First-principles data

Calculations on a silicon vacancy near the interface of HfO$_2$/SiO$_2$ on the (110) surface of Si (in Si, 6.5 Å from interface 1 (upper Si(110) face in contact with SiO$_2$), site coordinated by 4 Si) with HISS (remark: one site in one model; a nearby site is lower; a lower state of another sort isn't counted; the same calculation in HSE06 missed its lab check) yield a -1/-2 trap level above the silicon valence band edge of 1.36 eV.
Calculations on a Si dangling bond (backed by three Si, a centre of the Pb family) with added O near the interface of SiO$_2$/Si(001) (model 3) (at a depth of 0.9 Å in the Si from interface 1) with hybrid DFT (HSE06) (remark: one site in one model; a lower structure may be missing; the passivant also bonds to other atoms; includes a wider rearrangement of the stack; its rebonding leaves an atom further out short of a bond; this method missed its lab check) yield a +1/0 trap level above the silicon valence band edge of 0.31 eV.